First-principles data

* BaYBSe4 (space group P2_1/m), La_Ba center, 1 in every 8 substituted: MACE-MPA-0 (machine-learned potential) substitution energy E_sub 0.42 eV
* (10-10) Mn2AlO6 surface (space group P-31m), 8.1 Å thick film: PBEsol N(E) within ~0.2 eV of EF 0.325 states/eV per atom, spin polarisation in the vicinity of the Fermi level 95.01 %, highest spin magnetic moment among all atomic sites 2.337 μB
* (100) NaAgN2O4 surface (space group Fdd2), 9.6 Å thick film: BLYP electron affinity (EA) 3.19 eV
* Ca2Zn3InGa4 (space group C222), Zr_Ca center, 1 in every 6 substituted: MACE-MPA-0 (machine-learned potential) substitution energy E_sub 1.20 eV
* Sn5Ge3O8 (space group Pmm2): GW (G0W0@r2SCAN) calculated E_gap 0.60 eV
* CuBSSe (space group Cc), (010) surface, 7.2 Å film: PBEsol+D3(BJ) (remark: doubtful: it includes the strain energy of another functional's geometry) γ_surf 0.90 J m-2
* Cr2CO (space group Cmcm): PBEsol (remark: doubtful: the cells may be in different spin or electronic states, so their differences needn't come from the stated change) lattice parameter along the a axis 2.904 Å, unit-cell edge length b 5.026 Å, c-axis lattice parameter 9.500 Å, ρ_calc 6.324 g/cc, mean distance to the closest neighbouring atom 2.003 Å, mean Cr–neighbor distance (6 nearest neighbors) 2.060 Å
* SrYPt2P2 (space group P-3m1): HISS N(E) within ~0.2 eV of EF 0.149 states/eV per atom
* Ca3Sn5 (space group Cmcm): LAK N(E) within ~0.4 eV of EF 0.353 states/eV per atom
* Mg9In2Al (space group P4/mmm), neutral Al_i center, 48-site supercell: HSE12s N(E) within ~0.4 eV of EF 0.351 states/eV per atom
* Sr8Bi4OF2 (space group I4/mmm), Sn_Bi center (14-fold site), 1 in every 8 substituted: HSE06 calculated E_gap (HOMO-LUMO) 0.000 eV
* (101) Ti5Te4 surface (space group I4/m), 10.3 Å thick film: PBEsol WF 3.64 eV
* Sr5N2S2 (space group C2/m): r²SCAN calculated minimum vertical band gap 1.212 eV
* Ga5Al3P8 (space group Cm), N_P center (site 4 of 8), 1 in every 16 substituted: r²SCAN substitution energy E_sub 0.91 eV
* (100) LaCoSb2 surface (space group P4/nmm), 10.9 Å thick film: HSE06 calculated E_gap 0.00 eV
* YInSe2 (space group R3m): vdW-DF3-opt2 atomic volume 28.2 Å3/atom
* Ca3CrN3 (space group Cmcm), (001) surface, 12.5 Å film: HSE06 electron affinity (EA) 2.31 eV
* (11-20) InAl3BAs5 surface (space group R3m), 7.9 Å thick film: PBEsol γ_surf 0.54 J m-2
* Ni3Si4 (space group R-3m): HSE06 calculated E_gap 0.00 eV
* La2Pd2AlGa3Ge2 (space group C2): SevenNet-0 (machine-learned potential) formation enthalpy -0.73 eV/atom
* Sc3Ru2Ga (space group P4/mmm): PBEsol lowest zone-center optical phonon frequency (negative if imaginary) 101.6 cm⁻¹
* (110) YHf4Co5 surface (space group P4/mmm), 8.9 Å thick film: HSE06 (remark: doubtful: it includes the strain energy of another functional's geometry) γ_surf 2.09 J m-2
* Ca4LaY3Te8 (space group R-3m), Se_Te center (next to 3 Ca, 1 La and 2 Y), 1 in every 16 substituted: PET-OMat-S (machine-learned potential) substitution energy E_sub -0.66 eV
* Sc5SbAs3S (space group Imm2): r²SCAN formation enthalpy -1.60 eV/atom